First-principles data

Compound; Symmetry; Functional; Theoretical band gap [eV]
cubic MgSc₂Ir; Fm3̄m; HSE06; 0.00